DFT results

PBEsol run on Si-site Sn at the (011) twin boundary in the C54 phase of TiSi₂, one solute atom per 1.13 nm², Miller indices for the setting with short a, intermediate b and long c (remark: not checked against measurements) finished: minimum segregation energy over all sites, relative to a substitutional site in bulk TiSi₂ (negative if bound) = -0.12 eV